DFT results

Crystal, Symmetry, Case, Method, Remark, Result
B4Se4ClF3, #38, -, rVV10, -, formation enthalpy -1.05 eV per atom
Br3F, #36, at 4 GPa, HSE06+D3, -, lattice parameter a 6.438 Å; unit cell dimension b 8.084 Å; c lattice constant 7.184 Å; D_calc 4.596 g/cm3; average nearest-neighbour interatomic distance 2.114 Å; min. F–1NN distance 1.882 Å
CdZnSn2As4, #82, at 4.5 GPa, HSE06, -, cell volume per atom 25.2 Å³/atom
AuInPd2, #123, -, r2SCAN, -, D_calc 12.94 g/cm3; average nearest-neighbour interatomic distance 2.800 Å; lattice parameter a 3.373 Å; c lattice constant 5.918 Å; average distance from the Pd site to its 13 nearest neighbors 2.961 Å
Ba4FeCuO6, #12, -, PBEsol, -, total magnetic moment per atom 0.25 μB/atom
ordered GaTe0.75Se0.25, #6, -, RS-DDH, -, computed minimum direct band gap 1.223 eV
In3Ga5Se5S3, #156, +0.75% biaxial strain in the (0001) plane, r²SCAN+D3(BJ), -, lattice parameter a 3.820 Å; c lattice constant 32.20 Å; D_calc 4.833 g/cm3; average nearest-neighbour interatomic distance 2.482 Å; min. Se–1NN distance 2.475 Å; largest Se–ligand distance in the first coordination shell 2.597 Å
La3ZnIn2, #123, "+2.25% biaxial strain in the (001) plane, other dimensions held", PBEsol, -, DOS within ~0.2 eV of E_F 0.915 states/eV per atom; E(ε) − E(0) 9.267 meV/atom; direction-averaged in-plane stress σ_ip (positive for tension) 2.238 GPa
Mg2SeTe, R3m, "-3.6% biaxial strain in the (0001) plane, other dimensions held", HSE06, -, computed VBM–CBM gap 2.64 eV
Ti3TaMoAl, #139, -, r²SCAN+rVV10, -, cell volume per atom 16.4 Å³/atom
Cu3NiAl8, Pm-3m, on the lattice of NiPt3Al8, PET-OMat-S (machine-learned potential), without LO-TO splitting, top zone-centre optical mode 280 cm^-1
LuScCu2O2Te2, #99, -, HSE06, -, formation enthalpy -1.90 eV per atom